- MnFe2Co2Ni7 in Pmmm, No. 47, (001) plane strained biaxially by -2%: DFT-PBE DOS near EF (about ±0.4 eV) 0.887 states/eV per atom, spin polarization P close to the Fermi level -36.42 %, largest local magnetic moment (spin contribution) 3.153 μB, energy relative to the unstrained structure 6.852 meV atom⁻¹, direction-averaged in-plane stress σip (positive for tension) -5.146 GPa
- V2PBr in Amm2, No. 38: PET-OMat-S (machine-learned potential) (remark: doubtful) atomic volume 17.7 Å³ per atom
- NaMn2InS4 in I-42m, No. 121: optB88-vdW average electron effective mass 1.70 mₑ
- Ir11Ni in P-6m2, No. 187, under 4 GPa: PET-OMAD-S (machine-learned potential) frequency of the lowest Γ-point optical mode (negative values denote imaginary frequencies) 29.43 cm-1
- Ba2HfTe4 in I4/mmm, +0.8% biaxial strain in the (001) plane: DFT-PBEsol a-axis lattice constant 5.534 Å, lattice parameter c 17.16 Å, calculated density 6.090 g/cm3, mean NN distance 2.962 Å, shortest Te–X distance (X in the first shell) 2.767 Å, longest Te–neighbour distance in the first coordination sphere 2.872 Å
- orthorhombic Cu2GeSe3 in Imm2, -1.5% biaxial strain in the (001) plane: LAK DOS near EF (about ±0.2 eV) 0.092 states/eV per atom
- NbCr3C4 in C2/m, No. 12, AFM, alternating (010) planes: DFT-PBE calculated density 6.601 g/cm3, mean NN distance 2.010 Å
- TaNbN in Cm, No. 8: LAK DOS near EF (about ±0.2 eV) 0.330 states/eV per atom